First-principles data

| Formula | Symmetry | Case | Functional | Remark | Result |
|---|---|---|---|---|---|
| Ba2ZnS3 | #62 | under biaxial strain of -0.8% in the (001) plane | DFT (PBEsol) | - | hole mass (harmonic mean over directions) 0.680 m_e; energy relative to the unstrained cell 0.883 meV/atom; mean in-plane stress, positive in tension -0.696 GPa |
| Ga2TeSe | P-3m1 | P-3m1 order with 17% unlike pairs | MACE-MPA-0+D3(BJ) (machine-learned potential) | - | bulk modulus 33 GPa |
| V2Cu | #69 | under biaxial strain of +2.4% in the (001) plane | HSE06 hybrid DFT | doubtful: the k-mesh, or the interpolation on it, may be too coarse | density of states within about 0.2 eV of the Fermi level 0.594 states/eV per atom |
| NiPd5In4 | C2/m | - | r2SCAN+rVV10 | - | volume 18.3 Å³ per atom |